DFT results

When La3Sn [Pm-3m] is calculated with PBEsol, the near-Fermi-level density of states (DOS, window half-width ≈ 0.2 eV) is 1.296 states/eV per atom, the Hill-averaged shear modulus G_H is 27.29 GPa, the Hill Young's modulus E_H is 68.96 GPa, the elastic stiffness constant C11 is 73.82 GPa, the elastic stiffness constant C12 is 35.95 GPa and the elastic stiffness constant C44 is 34.87 GPa. When B2NP [R3m] is calculated with PBE, the bulk modulus B_0 is 213 GPa.